Simulation summary

Compound	Space group	Functional	Result
tetragonal Al2 Au2 La1	P4/nmm	phonons alone in PBEsol, at 300 K	electron mean free path at 300 K 4.7 nm
hexagonal Ga1 Mg2	P-62m	r²SCAN	solar absorption efficiency of a flat surface 27 %; −Re(ε)/Im(ε) at a wavelength of 300 nm 2.60; reflectivity R(λ = 300 nm) 81 %; visible light transmission (VLT) at 10 nm film thickness 9 %; difference in %R between polarizations (λ = 300 nm) 1 points; intermediate principal plasma energy normalized to the largest 0.50